DFT results

Task: estimate the r2SCAN+rVV10 result for wurtzite AlN with Zn on 16.7% of the cation sites and Hf on 16.7% of the cation sites (stress-free, one quasi-random Al32Zn8Hf8N48 cell).
Answer: piezoelectrically stiffened longitudinal sound velocity along the c axis 7.56 km/s

Task: estimate the DFT (r2SCAN) result for wurtzite Al0.67Sc0.33N with B on 16.7% of the cation sites ((0001) film at +2% biaxial strain, one quasi-random Al24Sc16B8N48 cell) (remark: not checked against measurements).
Answer: piezoelectrically stiffened longitudinal sound velocity along the c axis 8.19 km/s

Task: estimate the r2SCAN+rVV10 result for Sc-doped wurtzite GaN with Sc on 8.33% of cation sites ((0001)-oriented film at -2% biaxial strain, single Ga44Sc4N48 special quasirandom structure) (remark: not checked against measurements).
Answer: piezoelectrically stiffened longitudinal sound velocity along the c axis 8.18 km/s

Task: estimate the r2SCAN+rVV10 result for wurtzite AlN with substitutional Zn (8.33% of cations) and substitutional O (8.33% of anions) (unstressed, disorder represented by a single Al44Zn4N44O4 quasirandom cell).
Answer: piezoelectrically stiffened longitudinal sound velocity along the c axis 10.62 km/s

Q: What does DFT (r2SCAN) give for w-AlN with 6.25% Zr and 2.08% compensating vacancies on the cation sublattice ((0001)-oriented film at +1% biaxial strain, single Al44Zr3N48 special quasirandom structure) (remark: not checked against measurements)?
A: The piezoelectrically stiffened longitudinal sound velocity along the c axis is 9.99 km/s.

Task: estimate the DFT (LDA) result for wurtzite-type GaN with zinc substituted on 8.33% and titanium on 8.33% of the cation sites ((0001)-oriented film at 0% biaxial strain, single Ga40Zn4Ti4N48 special quasirandom structure) (remark: not checked against measurements).
Answer: piezoelectrically stiffened longitudinal sound velocity along the c axis 7.80 km/s

Task: estimate the DFT (LDA) result for Be-doped wurtzite ZnO with Be on 33.3% of cation sites (unstressed, disorder represented by a single Zn32Be16O48 quasirandom cell) (remark: not checked against measurements).
Answer: piezoelectrically stiffened longitudinal sound velocity along the c axis 7.39 km/s

Q: What does DFT-PBEsol give for Be-doped wurtzite ZnO with Be on 8.33% of cation sites ((0001)-oriented film at -2% biaxial strain, single Zn44Be4O48 special quasirandom structure) (remark: not checked against measurements)?
A: The piezoelectrically stiffened longitudinal sound velocity along the c axis is 6.91 km/s.

Task: estimate the DFT (r2SCAN) result for wurtzite GaN with La on 33.3% of the cation sites ((0001) film at +3% biaxial strain, one quasi-random Ga32La16N48 cell) (remark: not checked against measurements).
Answer: piezoelectrically stiffened longitudinal sound velocity along the c axis 5.82 km/s

Task: estimate the DFT (LDA) result for wurtzite GaN with Mg on 12.5% of the cation sites and Ti on 12.5% of the cation sites (stress-free, one quasi-random Ga36Mg6Ti6N48 cell) (remark: not checked against measurements).
Answer: piezoelectrically stiffened longitudinal sound velocity along the c axis 7.65 km/s

Task: estimate the DFT-PBEsol result for wurtzite-type ZnO with Mg substituting 25% of the cations in c-axis-oriented columns (variable-cell relaxation to zero stress, Zn36Mg12O48 supercell) (remark: not checked against measurements).
Answer: piezoelectrically stiffened longitudinal sound velocity along the c axis 6.62 km/s

Task: estimate the r2SCAN+rVV10 result for Lu-doped wurtzite AlN with Lu on 16.7% of cation sites ((0001)-oriented film at -3% biaxial strain, single Al40Lu8N48 special quasirandom structure) (remark: not checked against measurements).
Answer: piezoelectrically stiffened longitudinal sound velocity along the c axis 8.68 km/s

Q: What does DFT (r2SCAN) give for wurtzite-type AlN with zinc substituted on 4.17% and silicon on 4.17% of the cation sites (unstressed, disorder represented by a single Al44Zn2Si2N48 quasirandom cell)?
A: The piezoelectrically stiffened longitudinal sound velocity along the c axis is 10.99 km/s.

Task: estimate the DFT (r2SCAN) result for Mg-doped wurtzite BeO with Mg on 25% of cation sites (unstressed, disorder represented by a single Be36Mg12O48 quasirandom cell) (remark: not checked against measurements).
Answer: piezoelectrically stiffened longitudinal sound velocity along the c axis 10.47 km/s

Task: estimate the DFT-PBEsol result for wurtzite AlN with Sc on 20.8% of the cation sites (stress-free, one quasi-random Al38Sc10N48 cell).
Answer: piezoelectrically stiffened longitudinal sound velocity along the c axis 9.33 km/s

Task: estimate the DFT (r2SCAN) result for wurtzite GaN with Gd on 8.33% of the cation sites ((0001) film at +1% biaxial strain, one quasi-random Ga44Gd4N48 cell) (remark: not checked against measurements).
Answer: piezoelectrically stiffened longitudinal sound velocity along the c axis 7.25 km/s